Simulation summary

CV2 [Pbcn], ε = +2% along [100], all other strain components zero; DFT (PBEsol); electronic DOS in a window of about ±0.4 eV centered on the Fermi energy: 0.689 states/eV per atom; strain energy: 4.816 meV atom⁻¹; longitudinal stress in uniaxial tension (+) or compression (−): 7.956 GPa
NbW2MoS8 [P3m1], -1.2% uniaxial strain along [1-100]; GFN1-xTB (tight binding) (remark: doubtful: it relaxed to a cell whose proportions differ from the given one's by over 8%); electronic DOS in a window of about ±0.4 eV centered on the Fermi energy: 0.265 states/eV per atom; strain energy: 1.163 meV atom⁻¹; longitudinal stress in uniaxial tension (+) or compression (−): -1.942 GPa
Mo3RuIrPt intermetallic [Amm2], uniaxial strain ε = +2.4% along [001]; DFT (LDA); electronic DOS in a window of about ±0.4 eV centered on the Fermi energy: 0.810 states/eV per atom
HfTa2W8 [C2/m], +1.5% uniaxial strain along [001]; hybrid DFT (HSE06); electronic DOS in a window of about ±0.4 eV centered on the Fermi energy: 0.418 states/eV per atom; strain energy: 3.344 meV atom⁻¹; longitudinal stress in uniaxial tension (+) or compression (−): 4.353 GPa
hafnium zirconium tantalum germanide HfZrTa6Ge4 [Amm2]; HISS; electronic DOS in a window of about ±0.4 eV centered on the Fermi energy: 0.263 states/eV per atom
Cu3Ag6In2 intermetallic [C2/m], using the Au3Ag6In2 cell parameters; AM05; electronic DOS in a window of about ±0.4 eV centered on the Fermi energy: 0.296 states/eV per atom
platinum zinc gallium silicide Pt2Zn4GaSi [P-6]; TM; electronic DOS in a window of about ±0.4 eV centered on the Fermi energy: 0.161 states/eV per atom
strontium cadmium yttrium telluride SrCd2YTe4 [P2/m]; DFT (LDA) (remark: doubtful: the average over energy may be far from the value at the Fermi level itself, and can even change the other way); electronic DOS in a window of about ±0.4 eV centered on the Fermi energy: 0.370 states/eV per atom
TaHf7N4 [P3m1]; DFT (r2SCAN); electronic DOS in a window of about ±0.4 eV centered on the Fermi energy: 0.518 states/eV per atom
indium gold bismuth antimonide In2Au4BiSb [Amm2]; hybrid DFT (HSE06); electronic DOS in a window of about ±0.4 eV centered on the Fermi energy: 0.325 states/eV per atom
lanthanum [I4/mmm]; PBEsol+SOC; electronic DOS in a window of about ±0.4 eV centered on the Fermi energy: 1.604 states/eV per atom
scandium nickel germanide Sc2Ni2Ge3 [Cmcm]; DFT (PBEsol); electronic DOS in a window of about ±0.4 eV centered on the Fermi energy: 0.456 states/eV per atom
Ti5Au7 intermetallic [C2/m]; DFT (PBEsol); electronic DOS in a window of about ±0.4 eV centered on the Fermi energy: 0.939 states/eV per atom; spin polarization around the Fermi energy: 0.33 %; largest local magnetic moment (spin contribution): 0.393 μ_B
Nb7Ni intermetallic [R-3m], using the Nb7Pt cell parameters; HSEsol; electronic DOS in a window of about ±0.4 eV centered on the Fermi energy: 0.793 states/eV per atom
IrRhZnAl intermetallic [P-43m]; mTASK; electronic DOS in a window of about ±0.4 eV centered on the Fermi energy: 0.256 states/eV per atom
silver gold cadmium antimonide Ag7AuCd2Sb [Cm]; hybrid DFT (HSE06); electronic DOS in a window of about ±0.4 eV centered on the Fermi energy: 0.231 states/eV per atom
Pt5Ni7 [Cm]; DFT (PBEsol); electronic DOS in a window of about ±0.4 eV centered on the Fermi energy: 1.540 states/eV per atom; spin polarization around the Fermi energy: -40.57 %; largest local magnetic moment (spin contribution): 0.725 μ_B
Hf8FeCoZn2 intermetallic [I4/mmm]; mBEEF; electronic DOS in a window of about ±0.4 eV centered on the Fermi energy: 0.637 states/eV per atom; spin polarization around the Fermi energy: -9.31 %; largest local magnetic moment (spin contribution): 1.349 μ_B
Zn5Ir6Al intermetallic [Immm], ε = +2% along [100], all other strain components zero; DFT (PBEsol); electronic DOS in a window of about ±0.4 eV centered on the Fermi energy: 0.742 states/eV per atom; strain energy: 6.345 meV atom⁻¹; longitudinal stress in uniaxial tension (+) or compression (−): 7.362 GPa
uranium cobalt sulfide U2CoS5 [C2/c], +1.5% (001) biaxial strain; DFT (r2SCAN); electronic DOS in a window of about ±0.4 eV centered on the Fermi energy: 0.541 states/eV per atom; spin polarization around the Fermi energy: 94.66 %; largest local magnetic moment (spin contribution): 1.932 μ_B
MoSn3S4Se4 [P3m1]; DFT (LDA); electronic DOS in a window of about ±0.4 eV centered on the Fermi energy: 0.388 states/eV per atom
arsenic monoselenide [Cmc21], under an applied pressure of 4.5 GPa; OFR2; electronic DOS in a window of about ±0.4 eV centered on the Fermi energy: 0.359 states/eV per atom
Ir8Ni3 intermetallic [C2/m], under an applied pressure of 2.5 GPa; DFT (r2SCAN); electronic DOS in a window of about ±0.4 eV centered on the Fermi energy: 1.138 states/eV per atom
potassium hafnium lead selenide KHf2PbSe6 [C2/c]; DFT (r2SCAN); electronic DOS in a window of about ±0.4 eV centered on the Fermi energy: 0.276 states/eV per atom
AlCo3 [R-3m]; DFT (r2SCAN); electronic DOS in a window of about ±0.4 eV centered on the Fermi energy: 0.810 states/eV per atom; spin polarization around the Fermi energy: -63.96 %; largest local magnetic moment (spin contribution): 1.600 μ_B
Ta3In2S6 [R32]; DFT (PBEsol); electronic DOS in a window of about ±0.4 eV centered on the Fermi energy: 0.263 states/eV per atom
Ni9AuBi2 intermetallic [P4/mmm]; DFT (r2SCAN); electronic DOS in a window of about ±0.4 eV centered on the Fermi energy: 0.880 states/eV per atom; spin polarization around the Fermi energy: -32.30 %; largest local magnetic moment (spin contribution): 0.701 μ_B
MnFeGa intermetallic [Pnma]; DFT (r2SCAN); electronic DOS in a window of about ±0.4 eV centered on the Fermi energy: 0.405 states/eV per atom; spin polarization around the Fermi energy: -28.71 %; shear modulus (VRH average): 70.66 GPa; Hill-averaged Young's modulus: 178.4 GPa; largest local magnetic moment (spin contribution): 3.458 μ_B; ν_H: 0.263
manganese gallium germanide Mn5Ga2Ge [I-4m2], -2% (001) biaxial strain; hybrid DFT (HSE06) (remark: not the ground state); electronic DOS in a window of about ±0.4 eV centered on the Fermi energy: 0.417 states/eV per atom; largest local magnetic moment (spin contribution): 4.424 μ_B
UNi2B2C [I4/mmm]; DFT (PBEsol); electronic DOS in a window of about ±0.4 eV centered on the Fermi energy: 0.996 states/eV per atom; largest local magnetic moment (spin contribution): 0.982 μ_B
magnesium vanadium oxide Mg2V3O8 [C2/m], +3% (001) biaxial strain; DFT (PBEsol); electronic DOS in a window of about ±0.4 eV centered on the Fermi energy: 0.310 states/eV per atom; spin polarization around the Fermi energy: 49.97 %; largest local magnetic moment (spin contribution): 0.861 μ_B; strain energy: 10.71 meV atom⁻¹; avg. in-plane stress (+ = tension): 5.861 GPa
Pt3AuSn8 intermetallic [R-3], under an applied pressure of 3 GPa; DFT (r2SCAN); electronic DOS in a window of about ±0.4 eV centered on the Fermi energy: 0.464 states/eV per atom